Computed values

With HSE06, we obtain for the (001) surface of Mg2OS in Pmmn (ending in MgS over O, from the bulk band edges) an ionization energy of 5.87 eV.
Calculations on a (110)-oriented monoclinic MgFeSi2O6 surface in C2/c (O-terminated, with Fe beneath) with r²SCAN+U yield a tensile surface stress averaged over directions of 1.7 N/m.
With r²SCAN with HSE06 band edges, we obtain for V_O in orthorhombic Sr2GeO4 in Pna2_1 (under growth conditions most conducive to the defect, on the 4a site at (0.25, 0.51, 0.36)) (remark: further charges may be stable) a formation energy with Fermi level at valence band top (charge +2) of -5.26 eV, a formation energy with Fermi level at valence band top (charge +1) of -1.68 eV and a formation energy with Fermi level at valence band top (charge 0) of 0.58 eV.
With HSE06, we obtain for a (010)-oriented orthorhombic copper indium sulfide CuInS2 surface in Pna2_1 (S-terminated, with CuIn beneath, from the bulk band edges) an ionization energy of 5.84 eV. As measured, CuInS2 (I-42d) has an ionisation energy of 5.05 eV.
Calculations on a (110)-oriented monoclinic Ge2SiO6 surface in C2/c (O-terminated, with Ge beneath, from the bulk band edges) with r²SCAN yield an ionization energy of 8.22 eV.
Calculations on vacancy-assisted diffusion of substitutional chlorine on oxygen sites in α-quartz GeO2 in P3_121 (+3 charge state) with r²SCAN (remark: The guest and the vacancy have formal charges of one sign, so they may repel, and be kept together only by the definition) yield a migration barrier (along [0 0 1]) of 2.59 eV, a top of the highest hop in which the guest moves of 1.43 eV and a upper bound on the migration barrier (in all three dimensions) of 2.83 eV.
Calculations on Er on Li's site in K2LiGaF6 in Fm-3m with r²SCAN with HSE06 band edges yield a unpaired electrons outside 4f shells (charge +2) of 0.00, a unpaired electrons outside 4f shells (charge +1) of 1 and a unpaired electrons outside 4f shells (charge 0) of 0.00.
With HSE06, we obtain for F_Se in tetragonal copper indium aluminum selenide Cu2InAlSe4 in I-42m a transition level above valence band (+1/0) of 0.90 eV, a transition level below conduction band (+1/0) of 0.28 eV, a transition level above valence band (0/-1) of 0.91 eV and a transition level below conduction band (0/-1) of 0.27 eV.